Calculated properties

formula, system, functional, closest bonding distance of adsorbate Si to surface Mo [Å]
SiH2I2 on an otherwise clean Mo(110) surface, "coverage 0.89 per nm², reacted: split into Si (on Mo), 2 × H (on Mo) and 2 × I (on Mo), 2 Si-H and 2 I-Si bonds opened", vdW-DF2, 2.49